Calculations on Ca2TiMoO6 [Fm-3m] with GGA-PBE yield a heat of formation of -2.7 eV per atom.